pristine aluminum (111) substrate, Co atom (bonded to 4 C, and to 3 Al of the surface) of intact adsorbed CoCp(CO)2, θ = 0.91 nm⁻² / PBEsol ΔSCF on r2SCAN+rVV10 geometries (remark: not checked against measurements; partly dissociated, with a bond stretched by over 18%; less sure for a transition metal in a compound) / core-level Co 2p3/2 binding-energy shift (relative to Co bonded to 7 C in gaseous CoCp(CO)2, after adding the adsorbate-free surface's work function): -2.97 eV
cubic ZnS, Ge incorporated on the Zn sublattice, charge +2, atom: S with 1 Ge at 2.26 Å and 3 Zn at 2.46 Å, 2.3 Å from the defect / r²SCAN / ground-state q$_{Bader}$(S): -0.85 e / Δq$_{Bader}$(S) relative to the pristine bulk: 0.10 e
amorphous In-Ga oxide (In:Ga = 1:1), O atom (of a hydroxyl; neighbours In at 2.18 Å (which has 4 O), In at 2.24 Å (6 O), Ga at 2.24 Å (5 O); H at 0.976 Å; 0.98 Å from the defect) at interstitial H (charge -1; as a hydroxyl; nearest metals In at 2.4 Å, Ga at 2.6 Å, In at 2.8 Å, Ga at 3.1 Å and Ga at 3.3 Å) / r2SCAN ΔSCF (remark: a learned potential made the glass; metals trap two of the electrons, and in HSE06 such forms are almost never as stable as charge +1; without the cell's charged background, about 0.2 eV higher per unit of positive charge) / O 1s core-level binding energy shift relative to the O average in the defect-free film: 1.33 eV
TiSi2 (space group Cmcm), free-standing 0.8 nm thick (110) film, 14 atomic layers, both faces Si-terminated and cut 0.40 Å above the next Si layer, 300 K, current along [001] / RPBE on rescaled r2SCAN geometries (remark: not checked against measurements) / width-normalised Sharvin conductance G$_{Sh}$/W: 4.90 G₀/nm / ballistic conductance per unit area: 0.472 ×10¹⁵ S/m² / ballistic conductance per unit area normalised by its bulk value: 1.29 / conductivity normalised by its bulk value at the same constant τ: 0.787